gaseous Mn(SiH3)(CO)4, name: tetracarbonyl(silyl)manganese / ωB97M-V//ωB97X-D3(BJ) / Mn 3d character of the excess-electron orbital in the relaxed anion: 42 % / C 2p character of the excess-electron orbital in the relaxed anion: 28 % / O 2p character of the excess-electron orbital in the relaxed anion: 14 % / C 2s character of the excess-electron orbital in the relaxed anion: 4 % / excess-electron MO fraction outside the free atoms' occupied AO shells (optimized anion): 5 % / r_rms of the extra electron's orbital in the relaxed anion: 1.8 angstrom